DFT results

Ti2SeS [P-3m1]
functional: r2SCAN+rVV10
electronic DOS in a window of about ±0.4 eV centered on the Fermi energy: 0.638 states/eV per atom

CuSbSeTe [R-3m]
functional: rSCAN
hole effective mass (harmonic mean over directions): 0.435 m0

Ni6AlTe2 [I4mm]
functional: MS-PBEl
remark: doubtful: it includes the strain energy of another functional's geometry
E_f: -0.30 eV atom⁻¹

Ni2Co3RuSi4 [Pmm2]
functional: DFT-PBEsol
electronic DOS in a window of about ±0.4 eV centered on the Fermi energy: 0.613 states/eV per atom
energy relative to the ordered P2/m structure: -10.98 meV/atom